formula  symmetry  system  method  result
Ge2ZrTiO6  R3m  +2.4% uniaxial strain along [0001]  rSCAN  calculated smallest direct gap 2.891 eV
tetragonal Ti2ZrPb3O9  P4mm  ε_[001] = +0.8%, uniaxial  GGA-PBE  volume 15 Å³/atom